Computed values

[r²SCAN+rVV10] WPN3 [P-6m2, hexagonal]: atomic volume = 9.0 Å³/atom
[r²SCAN+U] iron(II) molybdate [I4_1md, tetragonal]: maximum altermagnetic spin splitting = 0.69 eV, mean altermagnetic spin-splitting energy ⟨ΔE⟩ = 0.125 eV, energy of the lowest non-altermagnetic order relative to the lowest altermagnetic order = 5.5 meV per magnetic atom
[r²SCAN] Rh3Te8 [P2_1/c, monoclinic]: atomic volume = 25.0 Å³/atom
[r²SCAN+U] ZnMn2(PO4)2·H2O [P2_1/c, monoclinic]: maximum local magnetic moment = 4.27 Bohr magnetons, spontaneous magnetization = 0.00 T, energy by which FM order is favored over the best competing order = -9 meV per magnetic atom
[r²SCAN] Ni5Pt6 [P1]: atomic volume = 13.5 Å³/atom
[r²SCAN] Sn6Ge [P2_1, monoclinic]: atomic volume = 33.4 Å³/atom
[r²SCAN] Pd5Ge [C2/m, monoclinic]: crystal density = 11.20 g/cm^3, signed distance to the hull of all other phases (positive above) = -14 meV/atom, E_coh = 4.37 eV/atom, N(E_F) = 0.48 per eV per atom
[r²SCAN] ordered Cd0.4Zn0.6O [Pmn2_1, orthorhombic]: atomic volume = 12.4 Å³/atom
[r²SCAN] NbGe3 [I4/mmm, tetragonal]: atomic volume = 17.6 Å³/atom
[r²SCAN+rVV10] VSb2Se7 [P-1, triclinic]: atomic volume = 27.8 Å³/atom
[r²SCAN+rVV10] CoMnO3(OH) [Pc, monoclinic]: net spin moment = 0.00 μ_B/atom
[r²SCAN] Ti3Mn2Si3 [P6_3/mcm, hexagonal]: calculated E_gap = 0.00 eV
[r²SCAN] CuZn3O3 [Pmm2, orthorhombic]: signed distance to the hull of all other phases (positive above) = 55 meV/atom, E_coh = 3.75 eV/atom, N(E_F) = 0.07 per eV per atom
[r²SCAN+U] TiNb2O5 [P-1]: enthalpy of formation = -2.90 eV/atom
[r²SCAN] Y2MoO5 [Immm]: maximum local magnetic moment = 0.74 Bohr magnetons, spontaneous magnetization = 0.00 T, spin polarization ratio at the Fermi energy (absolute value) = 0.00 %, energy by which FM order is favored over the best competing order = -53 meV per magnetic atom
[r²SCAN] VMnRu2 [Fm-3m]: maximum local magnetic moment = 3.56 Bohr magnetons, spontaneous magnetization = 0.88 T, spin polarization ratio at the Fermi energy (absolute value) = 84 %, energy by which FM order is favored over the best competing order = 20 meV per magnetic atom